First-principles data

Formula, System, Theory, Remark, Relaxation volume in charge state +2 with the Fermi level at the valence band maximum [Å^3], "Trace of the relaxation volume tensor for q = +2, E_F at the CBM [Å^3]"
zircon (ZrSiO4), "Al atom occupying a Si lattice site paired with an O vacancy, in its lowest form at each charge", DD-r2SCAN, not checked against measurements, 5.5, 14.1